Computed values

Compound & Space group & System & observed & Theory & Remark & Result \\
\hline
MgPt2Al & I4/mmm & neutral Al vacancy, 32-atom cell, from the pure elements & - & optB88-vdW & doubtful: it includes the strain energy of another functional's geometry & formation energy 1.52 eV \\
tetragonal YCuMnGe$_2$ & I-4m2 & neutral missing Cu atom (v$_{Cu}$), 25 atoms/cell & - & HSE12s & - & density of states within about 0.4 eV of the Fermi level 0.296 states/eV per atom; spin polarisation near the Fermi level -35.35 %; net spin moment of the cell 21.27 μB; largest spin moment on one atom 4.265 μB \\
tetragonal CdSnZn$_2$Te$_4$ (100) & I-4 & 13.0 Å thin film & - & LDA & doubtful: it includes the strain energy of another functional's geometry & surface energy 0.45 J/m² \\
rhombohedral BaAgZn$_2$ (11-20) & R-3m & 9.0 Å thin film & - & MS-PBEl & - & work function 2.69 eV \\
monoclinic MgSn$_2$ & C2/m & - & - & PBEsol & - & volume 24.5 Å³ per atom \\
Ta2WCN2 & P1 & neutral W vacancy, 36-atom cell & - & MVS & - & density of states within about 0.4 eV of the Fermi level 0.202 states/eV per atom \\
tetragonal Ba$_2$Rh$_3$IrSn$_4$ & P-4m2 & neutral missing Rh atom (v$_{Rh}$) (4-fold site), 30 atoms/cell & - & GAM & - & density of states within about 0.4 eV of the Fermi level 0.628 states/eV per atom \\
monoclinic TiMoReS$_6$ & Cm & two-dimensional (2D) nanosheet, 2 ML & - & HSE06+D3(BJ) & - & calculated band gap 0.00 eV \\
CsMoO3 & P21/m & (001) surface, 14.2 Å film & - & TASK & - & net magnetic moment 0.20 μB per atom \\
tetragonal V$_3$CrMoAl & I4/mmm & - & - & LDA & - & density of states within about 0.4 eV of the Fermi level 0.905 states/eV per atom \\
HfS6TiZr & Cm, #8 & sheet, 2 layers & - & optB88-vdW & - & calculated smallest direct gap 0.674 eV \\
rhombohedral ZrSe$_2$ (zirconium(IV) selenide) & R-3m & two-dimensional (2D) nanosheet, 1L nanosheet & - & HSE06+D3 & - & mean distance to the nearest neighbour 2.687 Å; height between the outermost atoms 3.131 Å; lattice constant a 3.782 Å \\
monoclinic Bi$_3$SbGa$_2$Te$_9$ & Cm & two-dimensional (2D) nanosheet, 2 ML & - & rVV10 & - & cleavage energy 0.41 J/m² \\
orthorhombic SrO$_3$ (010) & Aea2 & 12.9 Å thin film & - & HSE06 & - & calculated band gap 4.43 eV \\
monoclinic RuPd$_3$Si$_2$Ge$_2$ & Pm & - & - & PBEsol & - & formation energy -0.54 eV per atom \\
monoclinic lanthanum monosilicate & - & Bi dopant on a Si site (Bi$_{Si}$), 1 out of 4 & - & PBEsol & - & net spin moment of the cell 1 μB; largest spin moment on one atom 0.361 μB \\
orthorhombic HgSe (mercury(II) selenide) & Pmn2$_1$ & (110) surface plane, 7.8 Å thin film & bulk HgSe (F-43m): band gap = 0.0 eV (zero-gap material) & HSE06 & - & calculated smallest direct gap 1.517 eV \\
Pd2Te2SeS & P21 & neutral S vacancy, 24-atom cell, from the pure elements & - & PET-OMat-S (machine-learned potential) & doubtful: it includes the strain energy of another functional's geometry & formation energy 1.39 eV \\
monoclinic RbAgInCl$_6$ & C2 & neutral native Ag interstitial (Ag$_{i}$), 27-atom host supercell, chemical potentials taken from the elemental phases & - & PET-MAD-S 1.6 (machine-learned potential) & doubtful & formation energy -1.28 eV \\
MgLaY & - & (100) film, about 8 Å thick, with Zn for the outermost Mg & - & PBEsol & - & work function 3.11 eV \\
trigonal BaMnZnF$_6$ & P312 & neutral missing F atom (v$_{F}$), 27-atom host supercell, chemical potentials taken from the elemental phases & - & r2SCAN & - & formation energy 5.66 eV \\
rhombohedral Li$_2$TlBiCl$_6$ & R-3 & neutral native Tl interstitial (Tl$_{i}$), 30-atom host supercell, chemical potentials taken from the elemental phases & - & r2SCAN+rVV10 & doubtful: it includes the strain energy of another functional's geometry & formation energy 0.63 eV \\
orthorhombic W$_3$RhB$_3$ & Cmcm & neutral W on the Rh site (W$_{Rh}$), 42-atom host supercell, chemical potentials taken from the elemental phases & - & r2SCAN & - & formation energy 1.22 eV \\
Y2Pt6P & C2/m & S substituting for P, 25% S & - & revTPSS & - & density of states within about 0.4 eV of the Fermi level 0.403 states/eV per atom \\
tetragonal MgLa$_2$Si$_2$ & P4/mbm & Ba dopant on a La site (Ba$_{La}$), 1 out of 12 & - & PBEsol & - & substitution energy 1.24 eV \\
triclinic InGa$_7$Te$_2$Se$_6$ & P1 & neutral missing Ga atom (v$_{Ga}$) (site 1 of 7), 32-atom host supercell, chemical potentials taken from the elemental phases & - & PBEsol+D3(BJ) & doubtful: it includes the strain energy of another functional's geometry & formation energy 2.77 eV \\
rhombohedral La$_2$RhSe (11-20) & R-3m & 6.2 Å thin film & - & r2SCAN & - & mean distance to the nearest neighbour 2.835 Å; distance between the film's outermost nuclei 4.631 Å; shortest distance between two atoms 2.732 Å \\
trigonal ZrSn$_4$S$_4$Se$_6$ & P3m1 & P dopant on a Se site (P$_{Se}$) (site 4 of 6), 1 out of 18 & - & DD-RSH-CAM & - & calculated gap between filled and empty levels 0.000 eV \\
AgCuAu2Sn2 & Cmme & (010) surface, 13.3 Å film & - & r2SCAN & - & density of states within about 0.2 eV of the Fermi level 0.371 states/eV per atom \\
rhombohedral AgNi$_2$AsO$_6$ & R3 & neutral missing As atom (v$_{As}$), 40 atoms/cell & - & HSE06 & doubtful & calculated widest gap near the Fermi level 0.802 eV; calculated gap between filled and empty levels 0.802 eV; net spin moment of the cell 9 μB; largest spin moment on one atom 1.720 μB \\
cubic AlNbO$_4$ (aluminum orthoniobate) & F-43m & N dopant on an O site (N$_{O}$), 1 out of 16 & - & MS-PBEl & - & net spin moment of the cell 1 μB \\
monoclinic CsBeBr$_3$ & C2/m & Te dopant on a Br site (Te$_{Br}$) (5-fold site), 1 out of 24 & - & DD-RSH-CAM & doubtful & calculated widest gap near the Fermi level 3.411 eV \\